| crystal | space group | system | functional | result |
|---|---|---|---|---|
| orthorhombic Al<sub>3</sub>B<sub>5</sub>PSb<sub>7</sub> | Pmm2, orthorhombic | - | DFT-r2SCAN | atomic volume 21.2 Å^3/atom |
| monoclinic CdCu<sub>4</sub>S<sub>6</sub>Sn | P2/m, monoclinic | - | DFT-PBEsol | ΔH<sub>f</sub> -0.25 eV per atom |
| zinc-blende BeS | F-43m | - | DFT-PBEsol | atomic volume 14.2 Å^3/atom |
| monoclinic As<sub>3</sub>AuO<sub>6</sub> | C2/m, monoclinic | pressure: 2 GPa | DFT-HSE06 | theoretical E<sub>g</sub> 1.21 eV |
| Ir3Co | I4/mmm | +2% uniaxial strain along [001] | PBEsol+SOC | net spin moment 0.26 μB/atom |
| tetragonal Al<sub>3</sub>FeIr<sub>4</sub> | P4/mmm, tetragonal | - | DFT-HSE06 | transverse elastic wave velocity in the polycrystal 2.901 km/s; θ<sub>D</sub> from the mean sound velocity 406.1 K |
| FeCo3N | Pm-3m | +2.4% uniaxial strain along [110], other dimensions held | DFT-HSE06 | mean density of states in a window of roughly ±0.2 eV centred on E<sub>F</sub> 0.114 states/eV per atom; electron spin polarization in an energy window around E<sub>F</sub> -45.25 %; maximum site-projected spin moment 3.409 μ_B |
| fluorite-type AuIn<sub>2</sub> | - | +3% biaxial strain in (110), no Poisson relaxation | DFT-r2SCAN | average nearest-neighbor distance 2.889 Å; shortest center-to-vertex distance in the In coordination polyhedron 2.889 Å; longest In–X distance (X = first-shell neighbor) 2.920 Å |